Calculated properties

compound & case & method & quadrupole coupling eQVzz/h of ⁶⁹Ga [MHz] & field-gradient asymmetry η & net spin on the atom (in its Voronoi cell) [electrons] & net s spin on the atom (in its PAW sphere) [electrons] & net p spin on the atom (in its PAW sphere) [electrons] \\
\hline
gallium nitride & Ca(Ga)–Mn(Ga) center, charge +1, spin 1, about Cs symmetry, nucleus: Ga with 4 N at 1.92 to 2.03 Å, 3.2 Å from the atom with the most spin, mean of 2 alike & DFT-HSE06 & 25.9 & 0.18 & 0.008 & 0.003 & 0.006 \\